## Mg3V2O8 (magnesium orthovanadate) [Cmce, no. 64], Sn dopant on a vanadium site (Sn_V), 1 in every 4 substituted
r²SCAN+rVV10 results
substitutional energy: 6.0 eV

## NbW3S7Te [P3m1], neutral S vacancy (site 1 of 7), 36-atom cell
rVV10 results
DOS within ~0.4 eV of EF: 0.271 states/eV per atom

## ordered HfTa0.5Nb0.5C2 [I4/mmm, no. 139], Cl dopant on a C site (ClC) (next to 4 Hf, 1 Nb and 1 Ta), 1 in every 16 substituted
TM results
substitutional energy: 2.0 eV

## AgInGeSe4 [I-4, no. 82]
DFT-HSE06 results
calculated largest eigenvalue gap in the neighborhood of the Fermi level: 1.865 eV
calculated occupied-unoccupied gap: 1.865 eV
lab value: AgInGeSe4 (tetragonal): band gap = 1.58 eV